Simulation summary

Compound; Space group; Case; Method; Result
Ag7 Au3 In2; P2/m; tin atom occupying an indium lattice site (Sn_In), 1 in 4; PBEsol; density of states within about 0.4 eV of the Fermi energy 0.316 states/eV per atom
silicon(II) chloride; Pnma; arsenic atom occupying a silicon lattice site (As_Si), 1 in 8; HSE06+D3(BJ); theoretical energy separation between the highest filled and lowest empty states 0.000 eV
Cu2 Mg1 S3 Se1 Si1; Cm; bromine atom occupying a sulfur lattice site (Br_S) (site 2 of 2), 1 in 12; TASK; "total magnetization of the cell 0.994 μB; highest spin magnetic moment among all atomic sites 0.315 μB"
Cu1 Ga1 Zr1; P-6m2; (11-20) surface plane, 10.4 Å film; HSE06; density of states within about 0.2 eV of the Fermi energy 0.399 states/eV per atom
Nb2WS6; C2/m; -; r2SCAN+D3(BJ); formation enthalpy -1.09 eV/atom
In1 Mg7; C2/m; neutral missing magnesium atom (v_Mg) (next to 2 In and 10 Mg), 32-atom cell; HISS; density of states within about 0.4 eV of the Fermi energy 0.350 states/eV per atom
Pt4 Sb1 Sr1 Zn1; P-1; neutral missing zinc atom (v_Zn), 42-atom cell, from the pure elements; PBEsol; ΔE_f 1.49 eV
Cu2PtC6N8H6; P-3m1; neutral carbon-on-copper antisite defect (C_Cu), 69-atom cell; LDA; "total magnetization of the cell 0.999 μB; highest spin magnetic moment among all atomic sites 0.469 μB"